First-principles data

When the (100) surface of Co3P (P4/nmm) is calculated with DFT-r2SCAN, the surface energy σ is 2.20 J/m². When a (101) slab of Bi2O2(SO4) (C2/c) is calculated with DFT-r2SCAN, the surface energy σ is 0.47 J/m². We ran r2SCAN+rVV10 on the (10-14) surface of NaInSnP2 (R3m) and found that its surface energy σ is 0.63 J/m². When a (010) slab of Tl4SrPbTi2S8 (P2) is calculated with r2SCAN+rVV10, the surface energy σ is 0.35 J/m². When a (101) slab of Mg4Pt2H (I-42m) is calculated with DFT-PBEsol, the surface energy σ is 1.28 J/m². When the (100) surface of Na3Au5S4 (Ccc2) is calculated with DFT-r2SCAN, the surface energy σ is 0.32 J/m². When a (210) slab of TlAuTe (Pbca) is calculated with DFT-r2SCAN, the surface energy σ is 0.15 J/m². When a (01-15) slab of YScZr2N4 (R-3m) is calculated with DFT-r2SCAN, the surface energy σ is 1.78 J/m². We ran DFT-r2SCAN on a (212) slab of RuCd2Sb (P4_2/mnm) and found that its surface energy σ is 0.96 J/m². When a (10-11) slab of Sc3In3Te4I4 (R3m) is calculated with r2SCAN+rVV10, the surface energy σ is 0.30 J/m². We ran DFT-r2SCAN on a (110) slab of LiMgAg6 (Fm-3m) and found that its surface energy σ is 1.02 J/m². When the (100) surface of Os2TiAl (Fm-3m) is calculated with DFT-PBEsol, the surface energy σ is 3.14 J/m². We ran DFT-r2SCAN on a (111) slab of orthorhombic perovskite SrRhO3 and found that its surface energy σ is 1.34 J/m². When the (010) surface of SnGe7B24 (Cm) is calculated with DFT-r2SCAN (remark: may be polar), the surface energy σ is 1.74 J/m². We ran DFT-r2SCAN on a (11-20) slab of lutetium borate (P6_3/m) and found that its surface energy σ is 1.28 J/m². We ran r2SCAN+rVV10 on a (110) slab of nitrogen(III) fluoride (Fd-3) and found that its surface energy σ is 0.02 J/m². When a (110) slab of LuAP (Ia-3) is calculated with DFT-r2SCAN, the surface energy σ is 1.78 J/m². When the (110) surface of Sr2Ag4Nb3O10 (Cmmm) is calculated with r2SCAN+rVV10, the surface energy σ is 1.15 J/m². We ran DFT-r2SCAN on a (11-20) slab of YMnCo4 (P-6m2) and found that its surface energy σ is 2.04 J/m². When a (100) slab of TiMnCo4Zn2 (P4/mmm) is calculated with DFT-PBEsol, the surface energy σ is 2.47 J/m². We ran DFT-r2SCAN on a (10-11) slab of calcium digermanide (P-3m1) and found that its surface energy σ is 0.79 J/m². When a (011) slab of TbReCo (Imma) is calculated with DFT-r2SCAN, the surface energy σ is 2.27 J/m². We ran r2SCAN+rVV10 on a (20-21) slab of Pt2InAs (P-6m2) and found that its surface energy σ is 1.26 J/m². We ran r2SCAN+rVV10 on a (010) slab of NbSeBr3 (P2/c) and found that its surface energy σ is 0.13 J/m².